| Crystal | Space group | Theory | Result |
|---|---|---|---|
| orthorhombic CuMg8Pt2 | Immm | r2SCAN | imaginary dielectric function ε2 (interband only) at 3 eV 9.3; imaginary dielectric function ε2 (interband only) at 5 eV 2.7 |
| monoclinic Ga2Ni4Sc3 | C2/m | r2SCAN | imaginary dielectric function ε2 (interband only) at 0.5 eV 93; imaginary dielectric function ε2 (interband only) at 0.75 eV 52; imaginary dielectric function ε2 (interband only) at 1 eV 26; imaginary dielectric function ε2 (interband only) at 1.25 eV 19; imaginary dielectric function ε2 (interband only) at 1.5 eV 17; imaginary dielectric function ε2 (interband only) at 2 eV 18 |
| orthorhombic Ca3Pt | Cmcm | r2SCAN+rVV10 | imaginary dielectric function ε2 (interband only) at 3 eV 3.4; imaginary dielectric function ε2 (interband only) at 5 eV 4.4 |
| tetragonal AgAl3La4 | P4/mmm | r2SCAN | imaginary dielectric function ε2 (interband only) at 3 eV 10; imaginary dielectric function ε2 (interband only) at 5 eV 4.5 |
| orthorhombic PbPr2Zn5 | Cmcm | r2SCAN | imaginary dielectric function ε2 (interband only) at 3 eV 18; imaginary dielectric function ε2 (interband only) at 5 eV 7.5 |
| rhombohedral AsCu6 | R-3m | r2SCAN | imaginary dielectric function ε2 (interband only) at 3 eV 12; imaginary dielectric function ε2 (interband only) at 5 eV 6.3 |
| tetragonal LiPaPt6 | P4/mmm | r2SCAN | imaginary dielectric function ε2 (interband only) at 0.5 eV 45; imaginary dielectric function ε2 (interband only) at 0.75 eV 35; imaginary dielectric function ε2 (interband only) at 1 eV 21; imaginary dielectric function ε2 (interband only) at 1.25 eV 22; imaginary dielectric function ε2 (interband only) at 1.5 eV 31; imaginary dielectric function ε2 (interband only) at 2 eV 23 |
| orthorhombic Ge4Ir5La2 | Fmmm | r2SCAN | imaginary dielectric function ε2 (interband only) at 0.5 eV 80; imaginary dielectric function ε2 (interband only) at 0.75 eV 32; imaginary dielectric function ε2 (interband only) at 1 eV 16; imaginary dielectric function ε2 (interband only) at 1.25 eV 15; imaginary dielectric function ε2 (interband only) at 1.5 eV 17; imaginary dielectric function ε2 (interband only) at 2 eV 15 |